With HSE06 hybrid DFT, we obtain for ScIn3O6 in Pc, no. 7 (remark: doubtful: it includes the strain energy of another functional's geometry) an energy of mixing from In2O3 and Sc2O3 in the Pbcn structure of 8.942 meV/atom.